Computed values

mercuric sulfate [Pmn2_1] by r2SCAN -> highest electromechanical coupling k² in the thickness-shear mode 11.2 %, largest effective e_31 of a substrate-clamped film 0.80 C m⁻², largest piezoelectric energy harvesting (PEH) figure of merit 6.1 GPa
Ag2In2SiSe6 [Cc] by r2SCAN+rVV10 and r2SCAN (remark: signs depend on the cell's orientation) -> piezo coefficient d11 1.8 pC/N, piezo coefficient d12 -0.6 pC/N, piezo coefficient d13 -2.5 pC/N, piezo coefficient d15 0.1 pC/N, piezo coefficient d24 5.1 pC/N, piezo coefficient d26 -6.0 pC/N
parawollastonite (CaSiO3) [P21/c] by r2SCAN -> average phonon frequency of the Ca atoms 227 1/cm, average phonon frequency of the Si atoms 593 1/cm, average phonon frequency of the O atoms 490 1/cm
CoSc2TiO6 [R3], at T = 600 K by r2SCAN+U -> lattice thermal conductivity κ_L of an individual 100 nm crystallite along the a axis 3.4 W/mK, lattice thermal conductivity along the b axis within a single 100 nm grain 3.4 W/mK, lattice thermal conductivity κ_L of an individual 100 nm crystallite along the c axis 3.2 W/mK